First-principles data

formula	symmetry	system	theory	remark	result
CaHg2	#191	V_Hg⁰, 36-atom cell	r2SCAN+SOC	-	density of states within about 0.4 eV of the Fermi level 0.462 states/eV per atom
Sc5AsTe5	#12	Lu_Sc (site 3 of 3), 1 in 20	TASK	-	density of states within about 0.4 eV of the Fermi level 0.374 states/eV per atom
CaPdSn	#157	Ag_Pd (next to 6 Ca and 3 Sn), 1 in 9	PBEsol	-	density of states within about 0.4 eV of the Fermi level 0.512 states/eV per atom
BaGe2	#191	-	HISS+SOC	doubtful	density of states within about 0.4 eV of the Fermi level 0.449 states/eV per atom
SrAg6As2	#123	In_Ag (site 1 of 3), 1 in 24	optB86b-vdW	-	density of states within about 0.4 eV of the Fermi level 0.336 states/eV per atom
Co3Ni3Si4	#25	-	HSE06	-	density of states within about 0.4 eV of the Fermi level 0.241 states/eV per atom; spin polarisation near the Fermi level -3.53 %; largest spin moment on one atom 1.763 μB
Co2PtNi	#139	Pt_Co⁰, 36-atom cell	PBEsol	-	density of states within about 0.4 eV of the Fermi level 1.155 states/eV per atom; spin polarisation near the Fermi level -59.58 %; net spin moment of the cell 39.87 μB; largest spin moment on one atom 1.801 μB
HfSeTe	#6	-	MS-B86bl	-	density of states within about 0.4 eV of the Fermi level 0.166 states/eV per atom
TiCo4Pt	#216	V_Pt⁰, 24-atom cell	LDA	-	density of states within about 0.4 eV of the Fermi level 1.421 states/eV per atom; spin polarisation near the Fermi level -55.22 %; net spin moment of the cell 20.75 μB; largest spin moment on one atom 1.387 μB
CaMg5Sc4	#123	V_Mg⁰ (site 3 of 3), 40-atom cell	r²SCAN	-	density of states within about 0.4 eV of the Fermi level 1.024 states/eV per atom
Ca5MgZn2	Fmmm	-	HSE06	-	density of states within about 0.4 eV of the Fermi level 0.756 states/eV per atom
PtAu2Zn	#119	-	WC	-	density of states within about 0.4 eV of the Fermi level 0.265 states/eV per atom
W2Ru5Co	#38	-	HSEsol	-	density of states within about 0.4 eV of the Fermi level 0.617 states/eV per atom
Y4O	#221	-	HISS	-	density of states within about 0.4 eV of the Fermi level 1.097 states/eV per atom
Sc4GeN3	#194	Sn_Ge, 25% Sn	vdW-DF-cx	-	density of states within about 0.4 eV of the Fermi level 0.194 states/eV per atom
Ag2AuCu5	#65	-	PBEsol+D3(BJ)	-	density of states within about 0.4 eV of the Fermi level 0.276 states/eV per atom
Sc6GeAs2Te3	#2	V_Sc⁰ (next to 3 As and 3 Te), 36-atom cell	r²SCAN	-	density of states within about 0.4 eV of the Fermi level 0.288 states/eV per atom
HfTiAsP	#187	Na_Hf, 1 in 8	optB88-vdW	-	density of states within about 0.4 eV of the Fermi level 0.432 states/eV per atom
SnSiGe4C2	#6	-	PBEsol	doubtful	density of states within about 0.4 eV of the Fermi level 0.285 states/eV per atom
Y2Pt3PdGe4	P-4m2	neutral Ge vacancy (site 3 of 3), 30-atom cell	PBEsol	-	density of states within about 0.4 eV of the Fermi level 0.490 states/eV per atom
Co2AlSi	#225	Co_Al⁰, 32-atom cell	r2SCAN+rVV10	-	density of states within about 0.4 eV of the Fermi level 0.283 states/eV per atom; spin polarisation near the Fermi level 36.65 %; net spin moment of the cell 14 μB; largest spin moment on one atom 2.212 μB
WRh3	#194	Fe_Rh, 1 in 18	r2SCAN+rVV10	-	density of states within about 0.4 eV of the Fermi level 0.636 states/eV per atom; spin polarisation near the Fermi level 1.53 %; net spin moment of the cell 2.094 μB; largest spin moment on one atom 2.502 μB
Sc6CoAg2	Amm2	Zr substituting for Sc (site 2 of 4), 1 in 18	HSE06	-	density of states within about 0.4 eV of the Fermi level 0.938 states/eV per atom
LaBiRu2O6	R3	-	TM	doubtful: the average over energy may be far from the value at the Fermi level itself, and can even change the other way	density of states within about 0.4 eV of the Fermi level 0.749 states/eV per atom